Simulation summary

With DFT (PBE), we obtain for ilmenite-type NaNbO₃ (R3̄) (remark: doubtful: it includes the strain energy of another functional's geometry) an energy relative to the Pm-3m structure of -38.43 meV/atom. With DFT (PBE), we obtain for SnZrO₃ (P4mm) (remark: doubtful: it includes the strain energy of another functional's geometry) an energy relative to the Pm-3m structure of -95.21 meV/atom. Calculations on PbTiO₃ (I4/mcm) with MACE-MPA-0 (machine-learned potential) yield an energy relative to the Pm-3m structure of -0.73 meV/atom. Calculations on BaTiO₃ (Amm2) with r2SCAN meta-GGA yield an energy relative to the Pm-3m structure of -8.41 meV/atom. Calculations on YAlO₃ (R3̄c) with DFT (PBEsol) yield an energy relative to the Pm-3m structure of -104.7 meV/atom. Calculations on orthorhombic SrSnO₃ (Pnma) with DFT (PBEsol) yield an energy relative to the Pm-3m structure of -44.56 meV/atom. With SevenNet-l3i5 (machine-learned potential), we obtain for cubic BaZrO3 (Pm-3m) (started as Amm2) an energy relative to the Pm-3m structure of 0.00 meV/atom. Calculations on Pd₃Fe (I4/mmm) with vdW-DF (remark: doubtful: it includes the strain energy of another functional's geometry) yield an energy relative to the Pm-3m structure of -0.51 meV/atom. Calculations on Hg₃Zn (Fm3̄m) with r2SCAN meta-GGA (remark: doubtful: it includes the strain energy of another functional's geometry) yield an energy relative to the Pm-3m structure of -3.04 meV/atom. Calculations on Sn (Pmmn) with DFT (PBE) (remark: doubtful) yield an energy relative to the Pm-3m structure of -36.46 meV/atom. Calculations on cubic perovskite BaSnO₃ (starting from the Amm2 structure) with rigid-ion Morse (force field) yield an energy relative to the Pm-3m structure of 0.00 meV/atom. With DFT (PBE), we obtain for rhombohedral KNbO3 (R3m) an energy relative to the Pm-3m structure of -10.75 meV/atom.